We ran r2SCAN+rVV10 on a C atom (in C11H10Co2O5; bonded to 3 H and C; one of 3 alike) of the adsorbed product of the step CCTBA → CO* + C11H10Co2O5* (CCTBA dissociates at its Co-C bond) on adsorbate-free Al (111) facet (0.91 nm⁻² coverage) (remark: the product may have lower forms) and found that its C-H bond distance is 1.09 Å, its length of the C–C bond is 1.53 Å and its height above the topmost non-hydrogen atom of the adsorbate-free surface is 3.6 Å.

When a surface Hf atom (bonded to 6 O, and to F of the adsorbate; 1.6 Å below the adsorbate-free surface's top heavy atom) beside reacted F2 (split into F (on N) and F (on Hf)) on aminated (001)-oriented monoclinic HfO2 with surface densities of 3.8 nm⁻² for bridging NH2 and 3.8 nm⁻² for bridging OH (0.95 nm⁻² coverage) is calculated with HSE06 ΔSCF on r2SCAN+rVV10 geometries (remark: its lab check passed, but had no case like this; the surface is metastable, as it has a lower form; other products may be lower; less sure for a transition metal in a compound), the Hf 4f7/2 binding energy shift relative to the substrate peak is 0.23 eV.

We ran PBEsol on HSE06 geometries on Ag on In's site in bixbyite In2O3 (Ia-3) (charge +1, spin 1/2, on the In site with 6 O at a mean 2.18 Å, about Ci symmetry, nucleus: In with 6 O at 2.12 to 2.26 Å, 3.34 Å from the atom with the most spin, mean of 2 alike) (remark: the isotropic part lacks core polarization) and found that its isotropic hyperfine coupling constant a_iso for ¹¹⁵In is -13.0 MHz and its anisotropic ¹¹⁵In hyperfine interaction constant b (A∥ = a + 2b) is 0.05 MHz.

When an Ge atom dissolved interstitially in amorphous ZrO2 (q = +2, midgap Fermi level, mean over the most stable site in each supercell) is calculated with DD-PBE0 on r2SCAN geometries (remark: not checked against measurements; a learned potential made the glass), the solution energy with a gas-phase Ge atom as reference is -3.85 eV.

We ran r2SCAN+rVV10 on clean adatom/rest-atom reconstructed Si(111)-(2×2) after uptake of 0.7 HF/nm² (A = 1.53 nm² per surface cell) (remark: a rebuilt layer, which a real surface needn't reach) and found that its Q_Bader (mean) of added H bound to 1 Si is -0.66 e and its r(H-Si), average bond length for added H atoms bonded to 1 Si is 1.494 Å.

We ran hybrid DFT (HSE06) on an O atom (bonded to 2 Si at 1.62 to 1.65 Å with an angle of 139°; 4.0 Å from the defect's centre; at the interface) at a Si dangling bond (backed by three Si, a centre of the Pb family) (charge +1; 2.0 Å into the Si from the interface) in a stack of SiO2 on Si(111) (model 2) (remark: one small model of the interface) and found that its oxygen partial atomic charge (IAO scheme, ground state) is -0.90 e.

When the gas-phase dissociative ionization e⁻ + YCp2(SH) → YCp(SH)⁺ + Cp + 2 e⁻ is calculated with ωB97M-V//ωB97X-D3(BJ) (remark: not checked against measurements), the minimum energy thermochemically required for the reaction at 0 K is 10.13 eV.

We ran DFT (r2SCAN) on an In atom (bonded to 5 O; 2.70 Å from the defect) at an O vacancy (charge +2; the missing O was bonded to 2 In and 2 Zn; nearest metals In at 2.2 Å, Zn at 2.3 Å, Zn at 2.5 Å, In at 2.7 Å and Zn at 2.9 Å) in amorphous InZnO_x (In/Zn = 1/1) (remark: not checked against measurements; a learned potential made the glass; includes a lasting rearrangement of the glass; without the cell's charged background, about 0.2 eV higher per unit of positive charge; with the core hole its sign may differ) and found that its initial-state contribution to the In 1s binding energy shift from the average over In atoms in the defect-free film is 0.28 eV and its initial-state contribution to the In 1s binding energy shift, referenced to the same atom with no defect present is 0.28 eV.

We ran LAK on r2SCAN geometries on Hf-substituted ZnO (P63mc, Zn-site dopant fraction 6.25%, dopant concentration 2.6×10²¹ cm⁻³) (non-SOC calculation, ordered array of charge-neutral dopants, undoped r2SCAN cell parameters, dopant point group 3m) (remark: not checked against measurements; another form is close in energy, and other methods may prefer it) and found that its shift caused by doping in the lowest of the levels split from the top of the valence band is -0.560 eV, its weight of the lowest split VBM level in the spectral function is 8 %, its ΔE on doping of the 2nd-lowest split VBM level is 0.009 eV and its second-lowest-sublevel spectral weight of the split valence band edge Ev is 63 %.

When a freestanding NW (wire axis ∥ [110], D = 1.28 nm) of HfN (Fm-3m) (36-atom Hf18N18 repeat unit, axial transport at 300 K) is calculated with DFT (r2SCAN) (remark: not checked against measurements; magnetic here, unlike the bulk, perhaps spuriously; another spin state competes), the ballistic conductance is 3.36 G₀, the Sharvin conductance per unit cross section GSh/A is 0.202 ×10¹⁵ S/m², the ballistic conductance per area normalized to the bulk value is 0.175, the electrical conductivity normalized to the bulk value for the same constant relaxation time is 0.0589 and the relative contribution of the majority spin channel to the total ballistic conductance is 61 %.

We ran rev-vdW-DF2 on the elementary step CH3CH(CH3)N* → CH3CH(CH2)N* + H* at the Co/Si-terminated (110) surface of CoSi2 (remark: this method missed its lab check) and found that its forward activation barrier from the adsorbed reactant is 1.16 eV.

We ran rev-vdW-DF2 on the band of the rock of CH3 bonded to Si (the highest in wavenumber of 4 such; 3 modes per cell) at the reacting site after the step N-H* + SiMe3(NMe2) → N-SiMe3* + HNMe2 on a-Si3N4 surface model with NH2 and NH terminations (areal densities of 4.3 and 4.3 nm⁻², respectively) (A_cell = 1.2 nm²) (remark: not checked against measurements; one small patch, and a learned potential made the glass; the product may have lower forms) and found that its IR intensity per cell with the field normal to the surface is 69 km/mol.